First-principles data

crystal  functional  remark  log10 of the rate constant of the forward reaction in s⁻¹ at 200 °C  log10 of the rate constant of the forward reaction in s⁻¹ at 300 °C  log10 of the rate constant of the forward reaction in s⁻¹ at 400 °C  lg(k_rev/s⁻¹) at 300 °C, site-normalised, unit coverages
Rh(CH3)(PF3)2* dissociation into Rh(PF3)2* and CH3* on Rh(111)  harmonic transition-state theory on r²SCAN+rVV10//rev-vdW-DF2  the same calculation in rev-vdW-DF2 missed its lab check on barriers; DFT didn't follow the whole path; the slab's lower magnetic state isn't used  10.5  10.8  11.0  10.4
surface reaction SiF(ads) → F(ads) + Si(ads) on Mo(111)  harmonic transition-state theory on rev-vdW-DF2  this method missed its lab check on barriers  11.0  11.2  11.3  7.2